Computed values

formula	symmetry	system	theory	result
Ag₂ZnSnTeS₃	Cm	-	r2SCAN+rVV10	density 5.30 g/cm^3; ΔE vs. competing phases 78 meV/atom; cohesive energy E_c 3.27 eV atom⁻¹
Ta4C5	I4/m	(001) surface	r2SCAN	E_surf 1.56 J/m2